DFT results

Task: estimate the r²SCAN result for the (0001) face of rhombohedral Sn4Tl (R-3m, no. 166).
Answer: work function 3.65 eV

Task: estimate the r²SCAN result for the (130) surface of Zr3GeO (Cmcm).
Answer: work function 3.64 eV